Simulation summary

gas-phase protolysis RuCp2 + PH3 → Ru(PH2)Cp + CpH | ωB97X-D3(BJ) | r(Ru–P) for the bond formed in the first product 2.13 angstrom | first-product Mayer bond order for the newly created Ru–P bond 1.28 | q_Hirshfeld(Ru) in product 1 0.18 e | distance between the newly bonded H and C atoms in the second product 1.11 angstrom | Mayer bond index for the H-C bond formed in the second product 0.92